When wurtzite magnesium telluride (+3% [11-20]/[0001] shear strain) is calculated with M06-HF, the theoretical min. direct gap is 7.455 eV. Experiment gives unstrained MgTe (β, wurtzite, P63mc) a band gap of 3.49 eV (direct).
We ran SCAN0 on SiC (space group Imm2) (-1.5% biaxial strain in the (001) plane) and found that its theoretical min. direct gap is 3.462 eV. As measured, unstrained SiC (3C, F-43m) has a smallest direct gap of 5.8 eV (X5v-X1c critical point transition, assigned with band calculation, reflectivity).